DFT results

Task: estimate the SevenNet-0 (machine-learned potential) result for Co4HfZrSi4 (C2/m) (-3% uniaxial strain along [100], other dimensions held).
Answer: E_strained − E_unstrained 10.74 meV/atom and σ (uniaxial, tension positive) -8.823 GPa

Q: What does PET-MAD-S 1.6 (machine-learned potential) give for AlCu (#166) ((10-10)-plane biaxial strain: +1.6%)?
A: The E_strained − E_unstrained is 3.986 meV/atom and the ⟨σ∥⟩ (tension positive) is 2.948 GPa.

Q: What does CHGNet 0.3.0 (machine-learned potential) give for ε-Bi2O3 (#56) ((100)-plane biaxial strain: -1%) (remark: doubtful: it relaxed to a cell whose proportions differ from the given one's by over 8%)?
A: The E_strained − E_unstrained is 0.878 meV/atom and the ⟨σ∥⟩ (tension positive) is -0.758 GPa.

Task: estimate the PET-MAD-S 1.6 (machine-learned potential) result for Hf2CN (#123) ((001)-plane biaxial strain: -1.6%).
Answer: E_strained − E_unstrained 11.78 meV/atom and ⟨σ∥⟩ (tension positive) -10.35 GPa